Calculated properties

Task: estimate the r2SCAN result for a Zn atom (bonded to 5 O; 2.54 Å from the defect) at interstitial H (charge -1; as a hydroxyl; nearest metals Ga at 2.4 Å, Zn at 2.5 Å, In at 2.6 Å, In at 2.8 Å and In at 2.9 Å) in amorphous oxide with a metal composition of In:Ga:Zn = 3:1:1 (remark: not checked against measurements; a learned potential made the glass; it may ionize in a larger cell; metals trap two of the electrons, and in HSE06 such forms are almost never as stable as charge +1; includes a lasting rearrangement of the glass; without the cell's charged background, about 0.2 eV higher per unit of positive charge; with the core hole its sign may differ).
Answer: initial-state ΔBE(Zn 1s) vs. the Zn mean in the defect-free film -0.14 eV and initial-state Zn 1s core-level shift (CLS) from the same atom's binding energy in the pristine structure -0.08 eV

Q: What does RPBE on r2SCAN geometries give for vacancy-mediated migration of Ti in niobium disilicide (#180) (substitutional on the Nb site, paired with a Nb vacancy, chemical potentials limited by the elemental phases or spontaneous vacancy formation, competing compounds neglected) (remark: the same calculation in r2SCAN missed its lab check; an upper bound; diffusion in real samples may be far faster)?
A: The activation energy for diffusion including vacancy formation in the niobium-rich limit is 8.06 eV and the activation energy for diffusion including vacancy formation in the silicon-rich limit is 6.48 eV.